AlGa2N4Y (space group Pm, No. 6), +1.6% uniaxial strain along [100], other dimensions held | PBEsol | average nearest-neighbor distance ⟨dNN⟩: 1.952 Å | smallest first-neighbour distance of nitrogen: 1.847 Å | longest N–neighbour distance in the first coordination sphere: 2.290 Å
AsPdRe (space group P31m, No. 157), on the lattice of MnPdAs | PBE | average nearest-neighbor distance ⟨dNN⟩: 2.502 Å | mean distance d_avg of the 11 nearest atoms from the Re site: 2.865 Å
Al5Cu3 (space group Pmm2, No. 25), -2.25% uniaxial strain along [001], other dimensions held | PBE | average nearest-neighbor distance ⟨dNN⟩: 2.608 Å | smallest first-neighbour distance of copper: 2.578 Å | longest Cu–neighbour distance in the first coordination sphere: 2.842 Å
N2TaW (space group Imm2, No. 44), +4.5% shear strain between [100] and [001] | PBE | average nearest-neighbor distance ⟨dNN⟩: 2.199 Å | smallest first-neighbour distance of tungsten: 2.204 Å | longest W–neighbour distance in the first coordination sphere: 2.254 Å
MoNbS6W (space group Cm, No. 8), +2% biaxial strain in the (100) plane, other dimensions held | PBE+D3(BJ) | average nearest-neighbor distance ⟨dNN⟩: 2.417 Å | smallest first-neighbour distance of tungsten: 2.400 Å | longest W–neighbour distance in the first coordination sphere: 2.429 Å
CdGe2I6 (space group P-3m1), +3% biaxial strain in the (0001) plane, other dimensions held | rev-vdW-DF2 | average nearest-neighbor distance ⟨dNN⟩: 3.049 Å | smallest first-neighbour distance of germanium: 3.052 Å | longest Ge–neighbour distance in the first coordination sphere: 3.053 Å
Mo3S8W (space group Imm2, No. 44), +1.5% biaxial strain in the (010) plane, other dimensions held | PBE+D3(BJ) | average nearest-neighbor distance ⟨dNN⟩: 2.411 Å | smallest first-neighbour distance of molybdenum: 2.410 Å | longest Mo–neighbour distance in the first coordination sphere: 2.418 Å
CuIMgP (space group P4/mmm, No. 123), on the lattice of MgCuPBr | PBE | average nearest-neighbor distance ⟨dNN⟩: 2.594 Å | mean distance d_avg of the 6 nearest atoms from the I site: 2.664 Å
In2AlGaAsSb3 (space group Amm2), +1.8% shear strain between [001] and [010] | PBEsol | average nearest-neighbor distance ⟨dNN⟩: 2.631 Å | smallest first-neighbour distance of indium: 2.651 Å | longest In–neighbour distance in the first coordination sphere: 2.797 Å
MgZnSe2 (space group P3m1), +1% uniaxial strain along [1-100], other dimensions held | PBE | average nearest-neighbor distance ⟨dNN⟩: 2.519 Å | smallest first-neighbour distance of selenium: 2.491 Å | longest Se–neighbour distance in the first coordination sphere: 2.615 Å
alpha-O4SnW, +2.4% biaxial strain in the (010) plane, other dimensions held | r²SCAN | average nearest-neighbor distance ⟨dNN⟩: 1.900 Å | smallest first-neighbour distance of tin: 2.193 Å | longest Sn–neighbour distance in the first coordination sphere: 2.396 Å
SSnTe, 2D sheet | PBE | average nearest-neighbor distance ⟨dNN⟩: 2.829 Å | thickness t measured between outermost atomic centres: 4.060 Å | a: 3.637 Å | mean distance d_avg of the 6 nearest atoms from the Sn site: 2.942 Å